DFT results

Compound & System & Method & Remark & Bader atomic charge q(P) in the electronic ground state [e] & Bader charge of P with the core hole (hole charge included) [e] & Bader electrons gained by the adsorbate upon core-hole creation (overestimates the charge transfer) \\
\hline
pristine W(110) & P atom (bonded to 3 H, and to W of the surface) of intact adsorbed PH3, coverage 0.88 × 10¹⁴ cm⁻² & r2SCAN on r2SCAN+rVV10 geometries & at best metastable, as a reacted form is lower & 1.39 & 0.15 & 0.73 \\